Simulation summary

* CuOsF6 (P-1), 189Os Mössbauer effect: DFT (r2SCAN) isomer shift against a source of ¹⁸⁹Ir (Os) 1.35 mm/s
* RaZn2O3 (I4/mmm): DFT (r2SCAN) mean Bader basin volume (Ra) 25.3 Å³, mean Bader basin volume (Zn) 9.3 Å³, mean Bader basin volume (O) 13.0 Å³
* SrV2TeO8 (C2/m): r²SCAN with spin–orbit coupling valence spin splitting 0.00 meV, valence spin splitting coefficient α 0.00 eV Å, conduction spin splitting 0.00 meV, conduction spin splitting coefficient α 0.00 eV Å
* CaAcAsH2 (Cmcm): DFT (r2SCAN) nearest neighbours (Ca–H) 2.30 Å, nearest neighbours (Ac–H) 2.58 Å, nearest neighbours (Ca–As) 2.95 Å
* PuTiF6 (P-1): r²SCAN+U volume 16.1 Å³ per atom
* (H5O2)2(SeO4) (P-421c): r²SCAN+rVV10 volume 9.4 Å³ per atom
* CoMo2Sb2O10 (C2/c): r²SCAN+U energy above hull 80 meV/atom, density 5.40 g/cm³, formation energy with spin-orbit coupling -1.716 eV/atom
* Zr4NiCu (I422): DFT (r2SCAN) energy of formation -0.20 eV per atom
* Y4CS (P2/m): DFT (r2SCAN) field gradient Vzz (C) 0.30 ×10²¹ V/m², field gradient's asymmetry (C) 0.31, field gradient Vzz (S) 0.98 ×10²¹ V/m², field gradient's asymmetry (S) 0.60, quadrupole coupling size (S) 1.64 MHz, highest NQR line (S) 0.870 MHz
* MnTe2 (R-3m): r²SCAN+rVV10 magnetisation 0.45 T, spin polarisation at Fermi level 68 %
* NaAg2SbBr8 (P2/m): r²SCAN+rVV10 states at the Fermi level 0.51 per eV per atom
* GdRu2P2 (I4/mmm): DFT (r2SCAN) quadrupole coupling size (Ru) 5.42 MHz, highest NQR line (Ru) 1.63 MHz, field gradient Vzz (P) 4.30 ×10²¹ V/m², field gradient's asymmetry (P) 0.00
* LiCa2TcN4 (Pmn21): r²SCAN shifted to the HSE06 gap refractive index at 589 nm (along a) 2.56, refractive index at 589 nm (along b) 2.52, refractive index at 589 nm (along c) 2.45
* Na2LaBiTe4 (P2/m): r²SCAN+rVV10 shifted to the HSE06 gap refractive index at 589 nm (nearly perpendicular to the ab plane) 3.44, refractive index at 589 nm (at 5° from a) 3.78, refractive index at 589 nm (along b) 4.01
* NiSnTe (Pmn21): hybrid DFT (HSE06) computed band gap 0.00 eV
* AgTaS2 (P63/mmc): DFT (r2SCAN) interband ε2 (0.5 eV) 0.01, interband ε2 (0.75 eV) 3.4, interband ε2 (1 eV) 11, interband ε2 (1.25 eV) 11, interband ε2 (1.5 eV) 12, interband ε2 (2 eV) 12
* SiBr4 (P21/c): r²SCAN+rVV10 hole mass (at 14° from [101]) 3.7 m_e, hole mass (along b) 5.5 m_e, hole mass (at 14° from [10−1]) 5.6 m_e
* Pd5Sn3 (Cmmm): DFT (r2SCAN) electrons per atom (filled shells, Pd 4d) 9.4, band centre from the Fermi level (filled shells, Pd 4d) -3.28 eV, electrons per atom (filled shells, Sn 5s) 1.4, band centre from the Fermi level (filled shells, Sn 5s) -8.13 eV, electrons per atom (filled shells, Sn 5p) 2.6, band centre from the Fermi level (filled shells, Sn 5p) -4.04 eV
* AuBe12 (I4/mmm): DFT (r2SCAN) (remark: elastically unstable) density 4.44 g/cm³
* SrRuCuGe2 (I-4m2): DFT (r2SCAN) elastic constant (C11) 144 GPa, elastic constant (C12) 39.0 GPa, elastic constant (C13) 59.3 GPa, elastic constant (C33) 71.1 GPa, elastic constant (C44) 58.6 GPa, elastic constant (C66) 27.5 GPa
* Nb5P3 (Pnma): DFT (r2SCAN) energy of formation -0.98 eV per atom
* ScRuIrSn (F-43m): DFT (r2SCAN) electrons per atom (filled shells, Sc 3d) 1.9, band centre from the Fermi level (filled shells, Sc 3d) -3.11 eV, electrons per atom (filled shells, Ru 4d) 7.6, band centre from the Fermi level (filled shells, Ru 4d) -2.62 eV, electrons per atom (filled shells, Ir 5d) 8.1, band centre from the Fermi level (filled shells, Ir 5d) -3.50 eV
* WCo7 (P-6m2): DFT (r2SCAN) interband ε2 (0.5 eV) 68, interband ε2 (0.75 eV) 58, interband ε2 (1 eV) 41, interband ε2 (1.25 eV) 45, interband ε2 (1.5 eV) 47, interband ε2 (2 eV) 45
* SrNiPdAs2 (I-4m2): hybrid DFT (HSE06) computed band gap 0.00 eV